formula	space group	case	functional	remark	result
reaction Al(C2H5)2(acac)* → Al(C2H5)(acac)* + C2H5* on Al-terminated θ-CuAl2(001)	-	acac: acetylacetonate	harmonic transition-state theory on optB88-vdW//rev-vdW-DF2	the same calculation in rev-vdW-DF2 missed its lab check on barriers	base-10 logarithm of the forward reaction rate constant in s⁻¹ at 200 °C 4.6; base-10 logarithm of the forward reaction rate constant in s⁻¹ at 300 °C 6.0; base-10 logarithm of the forward reaction rate constant in s⁻¹ at 400 °C 7.0; log10 of the reverse rate constant in s⁻¹ at 300 °C, per site at unit coverages 3.5; log₁₀ of the surface reaction probability per collision from the gas phase at 300 °C 0.0
amorphous Si3N4 with surface densities of 4.3 NH2 and 4.3 NH per nm²	-	reaction N-H* + AsH3 → N-AsH2* + H2, 1.16 nm² cell, gas at 10 Pa	transition-state theory on optB88-vdW//r2SCAN+rVV10	r2SCAN+rVV10 missed its lab check on sticking probabilities; its edge-sharing tetrahedra may be unusually reactive; one patch of a glass that a learned potential made; the saddle covers only part of the step; the slab has a lower form	log k (base 10, k in s⁻¹) for the surface reaction from the adsorbed state at 250 °C -9.4
SiCH3* dissociation to CH3* + Si* at the (111) surface of copper	-	-	harmonic transition-state theory on rev-vdW-DF2	this method missed its lab check on barriers	base-10 logarithm of the forward reaction rate constant in s⁻¹ at 200 °C -3.1; base-10 logarithm of the forward reaction rate constant in s⁻¹ at 300 °C -0.3; base-10 logarithm of the forward reaction rate constant in s⁻¹ at 400 °C 1.6; log10 of the reverse rate constant in s⁻¹ at 300 °C, per site at unit coverages 9.8
amorphous HfO2	-	one He atom, at one cell's bottleneck, in a ring of 4 Hf and 4 O atoms, centred 1.89 Å from the nearest atom of the undisturbed glass, closest contact He to O 2.09 Å	r2SCAN on r2SCAN+rVV10 geometries	not checked against measurements; a learned potential made the glass; the top is approximate, as no saddle converged	activation energy for permeation, from the gas phase to the top of the easiest path through the glass 1.52 eV; diffusion barrier (highest point on the lowest-barrier path through the glass, relative to the lowest-energy site) 1.38 eV
amorphous InGaZnO4	-	O atom (bonded to 1 In and 2 Zn; to 1 In and 3 Zn without the defect; 3.75 Å from the defect) at an O vacancy holding one H (charge +1; as H on metal; the missing O was bonded to 1 Ga and 2 Zn; nearest metals Zn at 1.9 Å, Zn at 2.1 Å, Ga at 2.1 Å, Zn at 2.8 Å and In at 3.3 Å)	DFT-r2SCAN	not checked against measurements; a learned potential made the glass; includes a lasting rearrangement of the glass; without the cell's charged background, about 0.2 eV higher per unit of positive charge; with the core hole its sign may differ	initial-state ΔBE(O 1s) vs. the O mean in the defect-free film -0.47 eV; O 1s binding energy shift in the initial-state approximation, relative to the same atom without the defect -0.67 eV
Ru(0001) (clean surface)	-	reaction Hf(NMe2)4 → C8H23HfN4* + H* (by C-H scission; Hf(NMe2)4 = tetrakis(dimethylamido)hafnium) at a full inhibitor layer of 1-hexyne (bound by BuCCH → C6H9* + ½ H2; 6.3 per nm²), 1.57 nm² cell	optB88-vdW//r2SCAN+rVV10	not checked against measurements; a surface atom is drawn up, over an unknown barrier; from a constrained structure, not a true saddle	energy of the transition state with respect to the separated reactants 5.53 eV; reaction barrier from the adsorbed state 6.34 eV; ΔE‡ shift of the TS level by the inhibitor (inhibited − uninhibited, best site on each) 8.26 eV
4-layer stack of BN in Ab Bc Ca Ab stacking	-	sites lettered from the bottom, anions in capitals	rev-vdW-DF2 with spin-orbit coupling	not checked against measurements	share of the CBM partial charge density in layer 1 from the bottom 4 %; share of the CBM partial charge density in layer 2 from the bottom 19 %; share of the CBM partial charge density in layer 3 from the bottom 41 %; share of the CBM partial charge density in layer 4 from the bottom 36 %
wurtzite AlN with Mg on 12.5% of the cation sites and Hf on 12.5% of the cation sites	-	stress-free, one quasi-random Al36Mg6Hf6N48 cell	DFT-PBEsol	-	longitudinal wave velocity along the c axis at constant electric displacement 7.94 km/s
H_i defect in amorphous In-Zn oxide, cation ratio In:Zn = 2:1	-	168-atom sample no. 2, Fermi level at the conduction band minimum, against ½H2	DFT-HSE06	a learned potential made the glass; not checked against measurements	minimum formation energy among the sites for charge +1 -1.67 eV; formation energy of the charge -1 defect at its most stable site, with only hydrides counted in the -1 state 0.93 eV
cubic Co	Fm-3m, #225	interstitial H (H_{i}) diffusion, ferromagnetic, no tunneling, under 1 bar of H2, as if the solution stayed dilute and no compound formed	RPBE + harmonic transition-state theory	this method missed its lab check on activation energies	log₁₀ of the permeability Φ (atoms m⁻¹ s⁻¹) at 100 °C 9.0; log₁₀ of the permeability Φ (atoms m⁻¹ s⁻¹) at 400 °C 13.6; log₁₀ of the permeability Φ (atoms m⁻¹ s⁻¹) at 800 °C 15.8
reaction Si2Cl6* → 2 SiCl3* on Si-terminated C54-TiSi2(111)	-	-	rev-vdW-DF2	this method missed its lab check; only an estimate, as no saddle converged	activation energy from the adsorbed reactant 0.82 eV; saddle-point energy with respect to the gaseous reactant 0.33 eV
zinc-blende SiC	-	B–B complex (B_{C}–B_{C}), in its lowest form at each charge	DFT-HSE06	a charge isn't stable at this strain; not checked against measurements	change in defect formation energy at +2% biaxial strain in the (001) plane, most favorable orientation, charge state +1, Fermi level at the VBM -363 meV; formation energy at -1% strain under [110] uniaxial stress relative to the unstrained crystal, charge state +1, energetically most favourable orientation, Fermi level at the valence band maximum -30 meV